Calculated properties

formula & case & method & remark & result \\
\hline
amorphous oxide with a metal composition of In:Ga:Zn = 2:3:1 & Ga atom (bonded to 4 O and 1 H; to 4 O without the defect; 2.04 Å from the defect) at interstitial H (charge -1; as H on metal; nearest metals Zn at 1.7 Å, Ga at 2.0 Å, In at 2.2 Å, In at 2.3 Å and Zn at 2.9 Å) & r2SCAN & such values missed their lab check; a learned potential made the glass; usually not the lowest form at this charge & ⁷¹Ga quadrupole coupling constant (C_Q) 13.8 MHz; η (EFG) 0.72 \\
otherwise clean 2×4-reconstructed GaP(001) with mixed (heteronuclear) dimers & reaction PH3(g) + Cl* → PH2* + HCl(g) (exchange with a surface group; the molecule's H atom bonds to the surface group's Cl atom, and the rest of the molecule stays on the surface) at a surface Ga atom, with H bonded to a neighboring P, cell area 2.36 nm² & r²SCAN+rVV10 & - & saddle-point distance R(H···Cl) of the bond formed in the reaction 1.38 Å; TS bond length of the scissile P-H bond 2.11 Å; TS bond length of the scissile Ga-Cl bond 2.84 Å \\
amorphous In-Zn oxide (In:Zn = 2:1) & O atom (bonded to 3 In and 1 Zn; 3.82 Å from the defect) at an O vacancy with one H 2.8 Å away (charge -1; as H on metal; the missing O was bonded to 3 In; the metals nearest to the vacant site are In at 1.4 Å, Zn at 2.0 Å, Zn at 2.4 Å, In at 2.5 Å and Zn at 3.2 Å) & r2SCAN & not checked against measurements; a learned potential made the glass; the structure isn't a minimum in HSE06; it may ionize in a larger cell; metals trap two of the electrons, and in HSE06 such forms are almost never as stable as charge +1; without the cell's charged background, about 0.2 eV higher per unit of positive charge; with the core hole its sign may differ & initial-state O 1s core-level binding energy shift relative to the O average in the defect-free film -0.08 eV; initial-state chemical shift of the O 1s XPS binding energy from the same atom's defect-free value 0.09 eV \\
amorphous oxide with a metal composition of In:Ga:Zn = 1:4:1 & In atom (with a share of the trapped electrons; neighbours O at 2.11, 2.17, 2.24, 2.46 and 2.46 Å; nearest metal Ga at 2.56 Å; 2.75 Å from the defect) at interstitial H (charge -1; as a hydroxyl; nearest metals In at 2.4 Å, Ga at 2.5 Å, Ga at 2.7 Å, In at 2.8 Å and In at 2.8 Å) & HSE06 ΔSCF on r²SCAN geometries & not checked against measurements; a learned potential made the glass; metals trap two of the electrons, and in HSE06 such forms are almost never as stable as charge +1; includes a lasting rearrangement of the glass; without the cell's charged background, about 0.2 eV higher per unit of positive charge & In 3d core-level binding energy shift relative to the In average in the defect-free film -0.45 eV \\
adsorbed AlI3 → adsorbed AlI2 + adsorbed I on θ-CuAl2(101) with Al/Cu termination & - & r²SCAN+rVV10//rev-vdW-DF2 & this method puts whole depositions too far uphill & energy of reaction with all species adsorbed separately -0.15 eV \\
hydroxylated hexagonal La2O3(0001), with 10.0 OH per nm² & reaction O-La(iPrCp)2* + H2O → O-La(iPrCp)(OH)* + iPrCpH (co-reactant's ligand exchange; following O-H* + La(iPrCp)3 → O-La(iPrCp)2* + iPrCpH; the grafted La is bonded to one O and two OH of the surface), 1.20 nm² cell & r²SCAN+rVV10 & not checked against measurements & adsorption energy before reaction (negative if bound) -0.80 eV; reaction energy with both reactants and products at infinite separation 0.95 eV; energy change from the separated reactants to the separated products, at the energetically preferred site found 0.28 eV; pre-desorption reaction energy, from separated reactants to adsorbed products -0.15 eV; desorption energy E_des (gaseous product) 1.09 eV \\
pristine TiC(100) & ordered monolayer of the phosphonic acid C6H7O3P (R-PO(OH)2 → RPO3H* + ½ H2, R = phenyl), Γ = 4.29 molecules nm⁻², 2/cell & BEEF-vdW on rev-vdW-DF2 geometries & this kind of calculation missed its lab check; such changes were mostly too negative & work function change upon coating -0.36 eV \\
HF-assisted hydrolysis of the Si-Br bond of SiH(SiH3)2-Br (cluster model of halogen-etched Si) in water & 1 M etchant, 3 more waters treated explicitly, associative channel & r²SCAN-D4/SMD//B3LYP-D4 & this method missed its lab check; counts from a minimum that may not be reached; rough, as its top isn't a saddle & Gibbs free energy of activation ΔG‡ at 25 °C for the greatest climb from the reactants or any previously reached minimum (whether or not on the path) 33.8 kJ/mol; log10(k_Eyring/s⁻¹) per bond at 25 °C with 1 mol/L etchant 6.9 \\